DFT-r2SCAN run on Cr0.5Ti0.5N (Fm-3m), disordered solid solution finished: average volume per atom = 9.2 A^3/atom
DFT-HSE06 run on CsCl-type CsI(211) slab (Pm-3m), a half layer of CsI termination above CsI, from the bulk band edges finished: electron affinity χ = 0.85 eV; vs measured: CsI (Pm-3m): electron affinity 0.1 eV
DFT-r2SCAN run on Ti0.75Zr0.25Si2 (Cmcm), disordered solid solution finished: average volume per atom = 14.9 A^3/atom
DFT-r2SCAN run on UCu4Al8 (I4/mmm), neutral point defect Vac_Al, 8j, frac. coords. 0.28 0.5 0, μ_Al at the Al-rich limit finished: defect formation enthalpy ΔHf = 0.99 eV
DFT-r2SCAN run on Mg6Pd(001) slab (Cmcm), a half layer of Mg termination above Mg finished: out-of-plane displacement of outer magnesium atoms (positive away from the slab centre) = -0.17 Å
r2SCAN+rVV10 with HSE06 band edges run on SrCa2P2 (P-3m1), interstitial P (remark: further charges may be stable) finished: (-1/-2) defect level above the top of the valence band = 1.90 eV, (-1/-2) defect level below the bottom of the conduction band = 0.42 eV, (-2/-3) defect level above the top of the valence band = 2.01 eV, (-2/-3) defect level below the bottom of the conduction band = 0.31 eV
r2SCAN with HSE06 band edges run on MgZnSeS (R3m), point defect Li_Mg (remark: further charges may be stable) finished: full width at half maximum of the emission band at room temperature for electron capture at charge 0 = 0.45 eV
DFT-HSE06 run on CaY2S4 (Pnma), (100) surface, ending in half a plane of S over half a plane of S, Y, Ca, Y, S, S, S, S, Y, Ca, Y and 2 S, from the bulk band edges finished: ionization potential (IP) = 6.80 eV
r2SCAN+rVV10 with HSE06 band edges run on CaZn2Sb2 (P-3m1), point defect Al_Zn (remark: further charges may be stable) finished: (+1/0) defect level above the top of the valence band = 0.50 eV, (+1/0) defect level below the bottom of the conduction band = 0.01 eV
DFT-r2SCAN run on LaCo2As2(001) slab (I4/mmm), a half layer of La termination above As finished: mean in-plane tensile surface stress = 0.6 N/m
DFT-HSE06 run on NaNd2OsO6(11-3) slab (P2_1/c), O termination above 2 O, from the bulk band edges (remark: 4f levels left out) finished: electron affinity χ = 3.09 eV
r2SCAN+rVV10 run on K3SbSe3(100) slab (P2_13), Se termination above 2 K finished: out-of-plane displacement of outer selenium atoms (positive away from the slab centre) = 0.05 Å
DFT-HSE06 run on beta-Ga2O3 (C2/m), nearest-neighbor N_O–Be_Ga pair finished: binding energy Eb (EF = Ev + Eg/2, energy cost of separating the pair) = -0.10 eV, binding energy Eb (n-type limit, EF = Ec, energy cost of separating the pair) = -0.95 eV, binding energy Eb (neutral pair from neutral constituents, energy cost of separating the pair) = 0.70 eV
r2SCAN with HSE06 band edges run on La4Si2O7Se3 (I4_1/amd), point defect Mg_La, Wyckoff site 16h, x = 0, y = 0.01, z = 0.33, growth conditions giving the lowest defect formation energy finished: formation energy (charge +1, Fermi level at VBM) = 1.45 eV, formation energy (charge 0, Fermi level at VBM) = 1.76 eV, formation energy (charge -1, Fermi level at VBM) = 2.53 eV
r2SCAN+rVV10 with HSE06 band edges run on Sr3ScP3 (P2_1/c), point defect Tb_Sr, on the 4e position, fractional coordinates 0.31, 0.74, 0.79 (remark: further charges may be stable) finished: number of unpaired electrons outside 4f shells in charge state +1 = 0.00, number of unpaired electrons outside 4f shells in charge state 0 = 1
DFT-r2SCAN run on rock-salt AlN(100) slab, AlN termination above AlN finished: surface formation energy = 1.54 J/m^2